Computed values

| Formula | System | Theory | Maximum N–Si–N valence angle [°] |
|---|---|---|---|
| gaseous SiF(NH2)3⁺ | doublet, cation of: triaminofluorosilane | ωB97X-D3(BJ) | 112 |